gamma-UO2(OH)2: theory against experiment

Formation energy. Calculations give -2.304 eV/atom with r2SCAN+rVV10. Measurements give -1531.4 kJ/mol, or -2.2674 eV/atom (formation enthalpy, γ, monoclinic, 298.15 K).